Calculated properties

Cu(111) slab with a single W-for-Cu substitution at 4.1 Å depth by rev-vdW-DF2 -> signed vertical distance of W above the clean slab's top atoms -4.09 Å, shift of W from its lattice site 0.06 Å, d_min(W–Cu) 2.57 Å, net Bader charge of W 0.51 e, greatest distance moved by a host atom 0.09 Å